Simulation summary

| Formula | Symmetry | Case | Functional | Result | experimental value |
|---|---|---|---|---|---|
| SrCo2Sn2 | I4/mmm | - | HSE06 hybrid DFT | electronic density of states near the Fermi level (within about 0.2 eV) 0.256 states/eV per atom | - |
| Hf2Ta2CN2 | Imm2, No. 44 | - | r2SCAN meta-GGA | electronic density of states near the Fermi level (within about 0.2 eV) 0.330 states/eV per atom | - |
| HfRu2P2 | I4/mmm, No. 139 | - | AM05 | electronic density of states near the Fermi level (within about 0.2 eV) 0.344 states/eV per atom | - |
| ZrTa2TiB4 | Pmm2, No. 25 | - | WC | electronic density of states near the Fermi level (within about 0.2 eV) 0.383 states/eV per atom | - |
| Mg3In | P6_3/mmc, No. 194 | constrained to the Ti3In lattice | r²SCAN-L | electronic density of states near the Fermi level (within about 0.2 eV) 0.402 states/eV per atom | - |
| Sc2GeS | R-3m | - | HSE06 hybrid DFT | electronic density of states near the Fermi level (within about 0.2 eV) 0.164 states/eV per atom; average Fermi velocity 6.261 10⁵ m/s; Hill-averaged shear modulus G_H 51.57 GPa; Young's modulus (Voigt–Reuss–Hill average) 128.4 GPa; elastic stiffness constant C11 137.6 GPa; elastic stiffness constant C12 52.86 GPa | - |
| L12 MnNi3 | Pm-3m, No. 221 | -2% uniaxial deformation along [001] | r²SCAN+rVV10 | electronic density of states near the Fermi level (within about 0.2 eV) 0.486 states/eV per atom; average Fermi velocity 4.642 10⁵ m/s; spin polarization near E_F -25.40 %; maximum local spin moment 3.591 Bohr magnetons; strain energy per atom 2.407 meV/atom; uniaxial stress (+ tensile, − compressive) -3.189 GPa | unstrained MnNi3 (Pm-3m): ordered moment = 3.18 μB (powder, for Mn, ordered, W = 0.905, neutron diffraction) |
| BaWAs3 | C2/m, No. 12 | - | TPSS | electronic density of states near the Fermi level (within about 0.2 eV) 0.394 states/eV per atom | - |